Simulation summary

GaAl2BN4 (I-4), Sn substituting for Ga, 1 in 5 / LDA (remark: doubtful) / total magnetic moment per cell 0.000 μ_B / max. atomic spin moment ms 0.000 μ_B
monoclinic ordered Hf₀.₂₅Ti₀.₇₅O₂ (Cm), neutral Ti vacancy defect (site 2 of 3), 36 atoms/cell / SCAN+rVV10 / total magnetic moment per cell 4 μ_B / max. atomic spin moment ms 0.706 μ_B
rhombohedral perovskite lanthanum aluminate, substitutional Nb on the Al site, 1 of 8 replaced / r²SCAN-L / total magnetic moment per cell 2 μ_B / max. atomic spin moment ms 1.228 μ_B
trigonal CaCsSbCl₆ (P312), substitutional Pb on the Sb site, doped with 16.7% lead / HSE06 / total magnetic moment per cell 1 μ_B / max. atomic spin moment ms 0.093 μ_B
monoclinic ordered Hf₀.₅Ti₀.₅S₂ (P2₁/m), neutral S vacancy defect (next to 3 Ti), 36 atoms/cell / r²SCAN+D3(BJ) (remark: doubtful) / total magnetic moment per cell 1.983 μ_B
tetragonal potassium magnesium antimonide (KMg₄Sb₃) (P4/mmm), substitutional Ag on the Mg site, 1 of 16 replaced / LDA (remark: doubtful) / total magnetic moment per cell 0.152 μ_B / max. atomic spin moment ms 0.055 μ_B
wolframite-type gallium tantalate, substitutional Hg on the Ga site, 1 of 4 replaced / WC (remark: doubtful: the moment doesn't fit the electron count, so bands are partly filled on this k-mesh) / total magnetic moment per cell 0.706 μ_B / max. atomic spin moment ms 0.149 μ_B
rhombohedral double perovskite TaBiBa₂O₆, substitutional Cr on the Bi site, 1 of 4 replaced / DD-r²SCANH / total magnetic moment per cell 3 μ_B / max. atomic spin moment ms 2.859 μ_B